First-principles data

Compound	Case	Functional	Remark	Stable charge state across the a-Si3N4 band gap [e]
Si dangling bond (backed by three N) with added Cl near the interface of SiO2 on Si3N4	distance from interface 1 into the amorphous Si3N4: 6.8 Å	TASK	one site in one model; shallow levels aren't counted; a lower structure may be missing	0.00